formula & symmetry & functional & result \\
\hline
Ce2Ac3UN6 & C2/m & r²SCAN & net spin moment 0.0 μ_B/atom \\
La4Co3RuO12 & P-1 & r²SCAN+U & valence band edge splitting ΔE$_{v}$ between spin channels 0.05 eV; energy of the other spin channel's band edge above the conduction band minimum 1.23 eV \\